1. Rh-Zn-Ga compound Rh5ZnGa6 (Immm, no. 71): r2SCAN ρλ product along the least favorable axis 33.5 ×10⁻¹⁶ Ω m²